Calculated properties

vdW-DF3-opt1 run on Co1 S1 Se1 Ti3 Zr3 [P-6, #174] finished: density of states within about 0.4 eV of the Fermi energy = 0.825 states/eV per atom
DFT-PBEsol run on Au1 Ga1 [Pnma, #62] finished: density of states within about 0.4 eV of the Fermi energy = 0.264 states/eV per atom
DFT (LDA) run on As1 P1 [P2_1/m, #11], Pb-on-As substitution, 1 in 16 finished: density of states within about 0.4 eV of the Fermi energy = 0.175 states/eV per atom
DFT-PBEsol run on Ca2Rh3Al [R-3m], In substituting for Al, 1 in 4 finished: density of states within about 0.4 eV of the Fermi energy = 0.705 states/eV per atom
r2SCAN+SOC run on Au4 Cu2 Zn3 [C2/m, #12] finished: density of states within about 0.4 eV of the Fermi energy = 0.264 states/eV per atom
rev-vdW-DF2 run on Ti2AsPSe8 [C2/m] finished: density of states within about 0.4 eV of the Fermi energy = 0.426 states/eV per atom, ΔH_mix relative to TiAsSe4 (P2/m) and TiPSe4 (P2/m) = 2.259 meV per atom
DFT-r2SCAN run on K1 S2 Ti1 [R3m, #160], neutral missing Ti atom, 28-atom cell finished: density of states within about 0.4 eV of the Fermi energy = 0.398 states/eV per atom
DFT-r2SCAN run on Cu2 Mg1 Pd1 Sc4 [R-3m, #166], Au-on-Pd substitution, 1 in 4 finished: density of states within about 0.4 eV of the Fermi energy = 0.760 states/eV per atom
DFT-HSE06 run on Hf4 N6 Ti1 Zr1 [P3, #143], neutral N interstitial, 36-atom cell finished: density of states within about 0.4 eV of the Fermi energy = 0.199 states/eV per atom
DFT-r2SCAN run on Zr6Sn2O [P4/mnc] finished: density of states within about 0.4 eV of the Fermi energy = 0.640 states/eV per atom
mBEEF run on TiNiAl5 [R3m], Si substituting for Al (site 5 of 5), 1 in 20 finished: density of states within about 0.4 eV of the Fermi energy = 0.465 states/eV per atom
DFT-HSE06 run on Al4 Cu3 Ru1 [P4/mmm, #123] finished: density of states within about 0.4 eV of the Fermi energy = 0.278 states/eV per atom
WC run on In2 Pt5 Rh1 [Pbam, #55], neutral Rh on the In site, 32-atom cell finished: density of states within about 0.4 eV of the Fermi energy = 0.913 states/eV per atom
DFT-PBEsol run on Zr7TaC4N4 [Pm], neutral N vacancy (site 3 of 4), 32-atom cell finished: density of states within about 0.4 eV of the Fermi energy = 0.322 states/eV per atom
r2SCAN+SOC run on As4 Sc5 Se1 [I4/m, #87] finished: density of states within about 0.4 eV of the Fermi energy = 0.254 states/eV per atom
DFT-r2SCAN run on La6 N6 Ni4 P1 Sb3 [Amm2, #38] finished: density of states within about 0.4 eV of the Fermi energy = 0.310 states/eV per atom, ΔH_mix relative to La3Ni2N3P2 (I4/mmm) and La3Ni2N3Sb2 (I4/mmm) = 0.743 meV per atom
DFT-r2SCAN run on Hf4SiN3 [P63/mmc], neutral Hf vacancy (6-fold site), 48-atom cell (remark: doubtful) finished: density of states within about 0.4 eV of the Fermi energy = 0.254 states/eV per atom
DFT-r2SCAN run on Cu2MnSbS4 [I-42m] finished: density of states within about 0.4 eV of the Fermi energy = 0.280 states/eV per atom, electron spin polarization in an energy window around EF = 32.05 %, largest atomic spin magnetic moment = 4.148 Bohr magnetons
r2SCAN+SOC run on ordered Ta1.5Nb0.5CN [P-6m2, #187], neutral Ta on the Nb site, 32-atom cell finished: density of states within about 0.4 eV of the Fermi energy = 0.492 states/eV per atom
DFT-PBEsol run on Y8CTe3S3 [R-3m], neutral Y vacancy (3-fold site), 30-atom cell finished: density of states within about 0.4 eV of the Fermi energy = 0.526 states/eV per atom
DFT-PBEsol run on C1 Ga1 Zr2 [R-3m, #166], Cd-on-Ga substitution, 25% Cd finished: density of states within about 0.4 eV of the Fermi energy = 0.430 states/eV per atom
DFT-PBEsol run on RhCo6 [I4/mmm] finished: density of states within about 0.4 eV of the Fermi energy = 1.258 states/eV per atom, electron spin polarization in an energy window around EF = -42.61 %, largest atomic spin magnetic moment = 1.699 Bohr magnetons
r2SCAN+SOC run on C5 Y4 [Pbam, #55], Ge-on-C substitution (site 3 of 3), 1 in 20 finished: density of states within about 0.4 eV of the Fermi energy = 0.298 states/eV per atom
vdW-DF3-opt1 run on Co1 Hf6 Se2 [P31m, #157], Br-on-Se substitution, 1 in 6 finished: density of states within about 0.4 eV of the Fermi energy = 0.657 states/eV per atom